Calculated properties

Compound  Symmetry  System  Method  Result
Ge5 Si1  No. 44  uniaxial [100] strain of -1%  PET-MAD-S 1.6 (machine-learned potential)  volume per atom 22.3 Å³ per atom
Cd1 Nb1 Sb2  No. 156  -  MACE-MPA-0 (machine-learned potential)  elastic tensor component C11 35.84 GPa; elastic tensor component C12 46.95 GPa; elastic tensor component C13 30.62 GPa; elastic tensor component C33 85.59 GPa; elastic tensor component C44 -31.01 GPa